Simulation summary

crystal & symmetry & functional & formation energy [eV/atom] & measured \\
\hline
TaNbSe2Br2 & Pmn21 & optB86b-vdW & -0.87 & - \\
Hg2MoO4 & C2/c & DFT-r2SCAN & -1.36 & - \\
InPdPr & P$\bar{6}$2m & r²SCAN+rVV10 & -0.86 & - \\
MoYSbO$_6$ & Pca2$_1$ & DFT-PBEsol & -2.32 & - \\
SrTe$_3$ & Cmcm & r²SCAN+rVV10 & -0.85 & - \\
Na2TiO3 & C2/m & DFT-HSE06 & -2.50 & Na2TiO3 (cubic, Fm-3m): formation enthalpy = -1552.7 kJ/mol (298 K) \\
CuBaP & P6$_3$/mmc & DFT-r2SCAN & -0.89 & - \\
WB$_2$O$_6$ & P$\bar{3}$ & r²SCAN+rVV10 & -2.36 & - \\
Ga$_3$PtBa & I4mm & r²SCAN+rVV10 & -0.71 & - \\
Ti2NCl2 & R-3m & rev-vdW-DF2 & -1.86 & - \\
Lu$_2$BC$_2$ & I4/mmm & DFT-PBE & -0.48 & - \\
CsCu5S3 & Pmma & r²SCAN+rVV10 & -0.48 & - \\
CrTbC$_2$ & Pnma & DFT-r2SCAN & -0.19 & - \\
HgPbCaF$_6$ & P3m1 & DFT-r2SCAN & -2.79 & - \\
HfTiC2 & R-3m & DFT-PBE & -0.83 & - \\
Pb$_4$Pt & P4/nbm & r²SCAN+rVV10 & -0.16 & - \\
double perovskite TaGaCa$_2$O$_6$ & - & DFT-r2SCAN & -3.05 & - \\
Au$_4$KCs$_3$ & Im$\bar{3}$m & r²SCAN+rVV10 & -0.28 & - \\
K$_2$Dy$_3$O$_{10}$B$_3$ & Cm & DFT-PBEsol & -2.88 & - \\
double perovskite Cs2AgInBr6 & Fm-3m & r²SCAN+rVV10 & -1.38 & - \\
Ti2NbC3 & P63/mmc & DFT-r2SCAN & -0.85 & - \\
UAgLi$_2$O$_4$ & I4/mmm & r²SCAN+U & -2.36 & - \\
NiLa$_3$N$_3$ & P4/mmm & DFT-r2SCAN & -1.32 & - \\
Au$_6$La$_2$Si$_3$ & P$\bar{6}$2m & DFT-r2SCAN & -0.64 & - \\
Li2MgAl3 & I41/amd & DFT-PBEsol & -0.06 & - \\
stannite HgCu$_2$GeTe$_4$ & I$\bar{4}$2m & r²SCAN+rVV10 & -0.12 & - \\
SnBiTe & P$\bar{3}$m1 & r²SCAN+rVV10 & -0.16 & - \\
Sn$_3$Ag$_2$Mg$_3$ & Imm2 & DFT-r2SCAN & -0.07 & - \\
half-Heusler BiMgLi & - & r²SCAN+rVV10 & -0.53 & - \\
kyanite-type Al$_2$GeO$_5$ & P$\bar{1}$ & DFT-r2SCAN & -2.76 & - \\
CdBaSbCl & P4/nmm & DFT-r2SCAN & -1.52 & - \\
ZnCuLaSb$_2$ & P3m1 & DFT-r2SCAN & -0.61 & - \\